| compound | symmetry | method | lowest optical phonon frequency at Γ (imaginary shown as negative) [cm-1] |
|---|---|---|---|
| Cd₂HgS₂Te | P3m1 | HSE06 | 22.89 |